First-principles data

With HSE06 on r²SCAN geometries, we obtain for a Ga atom (bonded to 5 O at 1.87 to 2.04 Å) in amorphous indium gallium oxide with an atomic In:Ga ratio of 2:1 (defect-free, quenched sample 5) (remark: such values missed their lab check; a learned potential made the glass) a C_Q (e²qQ/h) of ⁷¹Ga of 17.0 MHz. Calculations on C₂H₆ over chlorinated rutile TiO₂(110) bearing Cl at 2.6 nm⁻² in terminal and 2.6 nm⁻² in bridging sites (coverage 0.87 per nm², intact) with rev-vdW-DF2//r²SCAN+rVV10 (remark: not checked against measurements; depends on the slab's thickness) yield a binding energy to the surface (negative if bound) of -0.40 eV. With r²SCAN+rVV10, we obtain for an individual Sb atom on the (111) surface of Pt (remark: this method missed its lab check on barriers; the program warned about an electronic state) an adatom migration barrier for hopping in the most favorable direction of 0.289 eV. Calculations on the removal of one surface atom as Si(g) on initially bare Si0.5Ge0.5(100), with buckled dimers (p(2×2)), after adsorbing 6.5 O per nm² (1.23 nm² cell) with HSE06//r²SCAN+rVV10 (remark: not checked against measurements; a rebuilt layer, which a real surface needn't reach; an upper bound; one random arrangement of the alloy) yield a removal energy of the most easily removed site found, with surface species providing any ligands of 5.98 eV. Calculations on an O atom (of a hydroxyl; neighbours Ga at 1.85 Å (which has 4 O), Zn at 1.97 Å (4 O); H at 0.984 Å; 0.98 Å from the defect) at interstitial H (charge +1; as a hydroxyl; nearest metals Ga at 2.4 Å, Zn at 2.5 Å, Ga at 2.6 Å, Zn at 3.1 Å and Zn at 3.1 Å) in amorphous gallium zinc oxide with an atomic Ga:Zn ratio of 1:1 (1 eV broadening, energy scale calibrated to ZnO's measured peak) with r²SCAN with a full core hole (remark: not checked against measurements; a learned potential made the glass; includes a lasting rearrangement of the glass) yield a maximum cross section σ_max of the sole O K-edge absorption peak of 1.63 Mb. With r2SCAN meta-GGA, we obtain for an O atom (bonded to 1 In, 1 Ga and 1 Zn; to 1 In, 1 Ga and 2 Zn without the defect; 2.80 Å from the defect) at an O vacancy (charge 0; the missing O was bonded to 1 In, 2 Ga and 1 Zn; nearest metals In at 1.6 Å, Ga at 1.6 Å, Ga at 2.7 Å, Zn at 3.1 Å and Ga at 3.2 Å) in amorphous multicomponent oxide with In, Ga and Zn cations in a mole ratio of 3:2:1 (remark: such values missed their lab check; a learned potential made the glass; the structure isn't a minimum in HSE06) an electric quadrupole coupling constant C_Q of the O-17 nucleus of 4.99 MHz and an electric-field-gradient (EFG) asymmetry η of 0.18. Calculations on the elementary step HCHO* → CH₂* + O* on Ru(0001) precovered with 1.9 cyclopentadienyl groups per nm² (1.59 nm² cell) with harmonic transition-state theory on optB88-vdW//rev-vdW-DF2 (remark: the same calculation in rev-vdW-DF2 missed its lab check on clean surfaces' barriers) yield a log10(kf/s⁻¹) at 200 °C of 4.3, a log10(kf/s⁻¹) at 300 °C of 5.9, a log10(kf/s⁻¹) at 400 °C of 7.0 and a log10 kb (s⁻¹ per site, unit coverages) at 300 °C of -2.7. With RPBE//rev-vdW-DF2, we obtain for adsorbed OH on Mo(321) with preadsorbed I at 6.3 atoms/nm² (1.11 nm² cell) (remark: the same calculation in rev-vdW-DF2 missed its lab check on clean surfaces) a ΔE_form (ref. H₂O(g) and H₂(g)) of -0.68 eV and a change in adsorption energy relative to the clean surface (positive = weaker binding) of 0.77 eV. Calculations on the band of the wag of NH2 bonded to Ga (4 modes per cell) at the reacting site before the step N-H* + HfCl4 → N-HfCl3* + HCl on saturated GaN(101̄0) with one Ga–NH₂ bond per topmost Ga and one N–H bond per topmost N (1.0 nm² cell) with r²SCAN+rVV10 yield a harmonic vibrational frequency (intensity-weighted average) of 698 cm⁻¹ and a harmonic frequency of the deuterated isotopologue (D replacing H) of 518 cm⁻¹. With r²SCAN with half a core hole, we obtain for an O atom (of a hydroxyl; neighbours Zn at 2.11 Å (which has 5 O), Zn at 2.13 Å (4 O), In at 2.32 Å (5 O); H at 0.989 Å; 0.99 Å from the defect) at interstitial H (charge +1; as a hydroxyl; nearest metals Zn at 2.4 Å, Zn at 2.5 Å, Zn at 2.6 Å, In at 2.7 Å and Zn at 3.0 Å) in amorphous indium zinc oxide with an atomic In:Zn ratio of 1:2 (remark: such values missed their lab check; a learned potential made the glass) an O K-edge XAS onset shift vs. the same atom in the defect-free structure of 1.89 eV and an O K-edge XANES centroid shift (same atom, with defect minus without) of 1.42 eV. With r2SCAN meta-GGA, we obtain for an O atom (bonded to 3 In and 1 Zn; 3.40 Å from the defect) at interstitial H (charge -1; as H on metal; nearest metals In at 1.9 Å, In at 2.0 Å, Ga at 2.7 Å, In at 3.1 Å and Zn at 3.2 Å) in amorphous In-Ga-Zn oxide (In:Ga:Zn = 2:3:1) (remark: not checked against measurements; a learned potential made the glass; usually not the lowest form at this charge; includes a lasting rearrangement of the glass; without the cell's charged background, about 0.2 eV higher per unit of positive charge; with the core hole its sign may differ) an initial-state ΔBE(O 1s) vs. the O mean in the defect-free film of -0.02 eV and a defect-induced initial-state shift in the O 1s binding energy of the same atom of -0.08 eV. Calculations on an iridium-for-gallium substitution in monoclinic gallium(III) oxide (octahedral Ga site, neutral, 1e20 defects/cm³) with r²SCAN + T-matrix and Boltzmann transport (remark: this method missed its lab check; the longest shear waves are probably too slow) yield an average inverse phonon lifetime due to defects at 1 THz of 0.37 ns⁻¹. Calculations on a rhenium-for-bismuth substitution in BiSbTe₃ in P2/m (an ordered alloy) with DD-RSH-CAM (remark: this method missed its lab check) yield a maximum stable charge state of 1 e and a lower end of the stable charge-state range of 0.00 e. With HSE06 hybrid DFT, we obtain for a vacancy of Al next to a vacancy of N in wurtzite AlN in P63mc (net spin 0 μB at charge +2 and 1 μB at charge +1) (remark: the spin is unsure; may be a broken-symmetry spin state; such energies were too low in their lab check) an Eem^vert (e⁻ capture, initial q = +2) of 3.70 eV, a vertical photoionization energy for electron emission from charge state +1 of 5.05 eV, a classical (Franck-Condon) emission energy for radiative hole capture at charge +1 of 0.55 eV and a vertical valence-band-to-defect transition energy, initial charge +2 of 1.89 eV. Calculations on a V_O + H + F complex near the a-HfO₂/a-SiO₂ interface (0.3 Å into the amorphous HfO2 from interface 1) with r2SCAN meta-GGA (remark: one site in one model; a lower structure may be missing; not checked against measurements) yield a defect passivation energy versus isolated H₂ and F₂ molecules, negative if exothermic, EF at mid-gap of amorphous HfO₂ of -4.97 eV and a HF-based passivation reaction energy (negative if exothermic), Fermi energy at mid-gap of amorphous HfO₂ of -2.15 eV. Calculations on one I atom captured by the N monovacancy in TaN (tantalum nitride) in P6̄2m (I next to 5 Ta and 6 N, including the vacancy's formation, I taken from HI with release of H2, removed N referred to the pure element) with r2SCAN meta-GGA (remark: not checked against measurements; the small cell strains the trapped impurity, raising its energy) yield an E_sol (no ZPE) of 13.07 eV and an E_sol (with ZPE) of 13.11 eV. With transition-state theory with Eckart tunneling on PW6B95-D3(BJ)//ωB97X-D3(BJ), we obtain for the gas-phase reaction Mo(N(CH3)2)4 + cyclo[NHSiH2NHSiH2] → Mo(NHSiH2NHSiH2N(CH3)2)(N(CH3)2)3 (second reactant: a molecular model of a silazane ring of two Si; surface modeled: silicon nitride) (remark: not checked against measurements; a structure keeps a stray imaginary mode; part of the path wasn't followed, so the barrier may be higher; one step's saddle wasn't found in DFT; overstated, as the saddle lies below the reactants) a log10 rate constant (cm3 molecule-1 s-1, 100 °C, high-P limit) of -15.7, a log10 rate constant (cm3 molecule-1 s-1, 200 °C, high-P limit) of -15.7, a log10 rate constant (cm3 molecule-1 s-1, 300 °C, high-P limit) of -15.6 and a log10 rate constant (cm3 molecule-1 s-1, 400 °C, high-P limit) of -15.5. Calculations on the reaction CCHCHCHC* → CCHCHCC* + H* on Al/Ru-terminated RuAl(110) with rev-vdW-DF2 (remark: this method missed its lab check) yield an Ea from the adsorbed reactant of 1.29 eV. Calculations on a complex of an oxygen vacancy defect and a hafnium-for-germanium substitution in hexagonal germania (in its lowest form at each charge) with r2SCAN meta-GGA (remark: the pair may not be bound; not checked against measurements) yield a lowest principal value of the force dipole tensor at defect charge q = 0 (positive when it dilates the crystal) of -1.1 eV, an intermediate eigenvalue of the elastic dipole tensor in charge state 0 (positive for lattice expansion) of -0.5 eV and a maximum eigenvalue of the elastic dipole tensor Pij for q = 0 (positive = expansive) of 5.6 eV. With HSE06-D3(BJ)//r²SCAN+rVV10, we obtain for the reaction Mg* + 2 Cl* + 2 Htfac(g) → Mg vacancy + Mg(tfac)2(g) + 2 HCl(g) (tfac = trifluoroacetylacetonate) at a top Mg atom (originally bonded to 5 Cl) on MgCl2(10-14) (1.56 nm² cell) (remark: r2SCAN+rVV10 missed its lab check on which materials etch) a ΔE_rxn per atom removed (overall reaction) of 2.27 eV. With DFT (PBEsol), we obtain for the band of the bend of SiH bonded to three Si (4 modes per cell) beside the reacting site before the step PH3(g) → PH2* + H* (at two bonded surface atoms (bare Si and bare Si)) on Si(110) slab with H atoms on the remaining surface sites (1.3 nm² cell) a harmonic vibrational frequency (intensity-weighted average) of 590 cm⁻¹. Calculations on Ag segregant at the Ti-terminated Rh(111)/TiN(111) coincidence interface (substituting on the most open Rh site, one solute atom per 1.00 nm², matched at 16:13 surface cells, rotated by 13.9°, TiN strained by -0.4% and -0.4%) with r2SCAN meta-GGA (remark: not checked against measurements; an idealized interface, with no sites tried inside the TiN) yield a segregation energy relative to a substitutional site in bulk Rh (negative = favorable segregation) of 0.03 eV. Calculations on Cu(iPr-amd) + CH₃ → Cu(CH₃CH(CH₃)NC(CH₃)NC(CH₃)CH₃) + CH₄ (gas-phase abstraction) (iPr-amd: N,N'-diisopropylacetamidinate) with transition-state theory with Eckart tunneling on ωB97M-V//ωB97X-D3(BJ) (remark: not checked against measurements; overstated, as the saddle lies below the reactants) yield a log₁₀ reaction probability per collision (100 °C, high-pressure limit) of -0.8, a log₁₀ reaction probability per collision (200 °C, high-pressure limit) of -1.4, a log₁₀ reaction probability per collision (300 °C, high-pressure limit) of -1.9 and a log₁₀ reaction probability per collision (400 °C, high-pressure limit) of -2.1. Calculations on interstitial O near the interface of SiO2 on Si0.5Ge0.5(001) strained to Si (0.9 Å into the Si0.5Ge0.5 from interface 2, bonded to 1 Ge + 1 Si at charge 0, bonded to 2 Si at charge -2) with HSE06 hybrid DFT (remark: one site in one model; its rebonding leaves an atom further out short of a bond; its depth differs with its charge; this method missed its lab check) yield a disproportionation energy U_eff for 2 D^q → D^(q+1) + D^(q−1), q = -1 of -0.78 eV. With HSE06 hybrid DFT, we obtain for Ca on Al's site in alpha-Al2O3 in R-3c (charge +2, spin 3/2, about C3 symmetry, nucleus: O with 4 Al at 1.88 to 2.13 Å and 1 O at 2.14 Å, with the most spin, mean of 3 alike) (remark: the ground state is unsure) an isotropic ¹⁷O HFCC of -19.1 MHz, an anisotropic ¹⁷O hyperfine coupling constant b (A∥ = a + 2b) of -25.8 MHz, a ¹⁷O quadrupole coupling constant of -8.23 MHz, an EFG asymmetry (Vxx − Vyy)/Vzz of 0.41, a N↑ − N↓ in the atom's Voronoi cell of 0.470 electrons and a s-projected spin magnetization within the atom's PAW sphere of 0.010 electrons. Calculations on the reaction AlCH3(g) + NH2* → NH(AlH(CH3))* (insertion in a surface bond) at a surface In atom on otherwise H-covered InN(0001) (H on three top atoms in four, a neighbouring In bears H, 1.30 nm² cell) with transition-state theory on rev-vdW-DF2//r²SCAN+rVV10 (remark: not checked against measurements; its electronic state is in doubt; the path was followed in a higher electronic state; the surface has already gained unpaired spins; the surface rearranged as it relaxed) yield a log10 k (s⁻¹) for barrier crossing from the adsorbed state, 400 °C of 4.1, a log10 k (s⁻¹) for barrier crossing from the adsorbed state, 550 °C of 5.8 and a log10 k (s⁻¹) for barrier crossing from the adsorbed state, 700 °C of 7.0. With HSE06 ΔSCF, we obtain for an Al atom (bonded to 4 O at 1.73 to 1.83 Å; 2.3 Å from the defect's centre; 2.1 Å into the amorphous Al2O3 from the interface at the Ga face (0001) of GaN) at an O vacancy with added 2 H (charge +4; 1.7 Å into the amorphous Al2O3 from the interface at the Ga face (0001) of GaN) in a stack of GaN(0001) with an overlayer of Al₂O₃ (remark: atoms' shifts narrowly missed their lab check; one small model of the interface; the glass has partly ordered; includes a wider rearrangement of the stack; the passivant doesn't stay bonded at the defect; the frozen core made Al's shifts 12% off in test molecules) an Al 2p BE shift (reference: mean peak position inside the amorphous Al₂O₃, defect absent) of 1.90 eV. Calculations on the aqueous cleavage of the Si-O bond of Si(CH2Cl)(CH3)2-OSiH3 (a cluster model of a silylated oxide or low-k film) by OH⁻ (3 further explicit waters, etchant at 1 mol/L, associative path) with ωB97M-V/C-PCM//B3LYP-D4 (remark: this method missed its lab check) yield a Gibbs free energy barrier at 25 °C (largest rise from the reactants or any preceding minimum) of 60.8 kJ mol⁻¹ and a log10 of the per-bond transition state theory rate in s⁻¹ at 25 °C in 1 M etchant of 2.1. Calculations on the reaction Si-O + H2S → Si-SH + H-O of one molecule with one Si-O bond in porous organosilicate glass (SiCOH) with two methyl groups to three Si (modelled as Si27C18O45H54) (at one 1.61 Å bond picked as typical, with the attacked Si bonded to 4 O, and the leaving O to 2 Si at an angle of 149° to the bond) with r²SCAN+rVV10 (remark: this method missed its lab check on reaction energies; the glass is a bond-switching model) yield a ΔEr with respect to the isolated gas molecule and the empty glass host (exothermic if < 0) of 1.01 eV. Calculations on a zirconium-for-gallium substitution in zinc blende gallium phosphide in F4̄3m (in its lowest form at each charge) with HSE06 hybrid DFT (remark: not checked against measurements) yield a triply degenerate eigenvalue of the elastic dipole tensor (q = -1, EF = Ev, > 0 for dilatation of the crystal) of 6.7 eV. Calculations on perovskite CaTiO₃:La,Sc (4 La_Ca + 4 Sc_Ti per 8 f.u.) (one quasi-random cell, stress-free, space group P1) with r²SCAN+rVV10 (remark: not checked against measurements) yield a fraction of O character at the top of the valence band of 0.95, a Ti-projected weight of the conduction band edge of 0.86 and an O-projected weight of the conduction band edge of 0.06. With binary-encounter-Bethe (BEB) theory on G0W0 levels//ωB97X-D3(BJ), we obtain for gaseous SbH(NHMe)2 (name: hydridobis(methylamido)antimony) (remark: this method missed its lab check) a maximum of the total ionization cross section σ_ion(E) for electron collisions of 16.9 Å².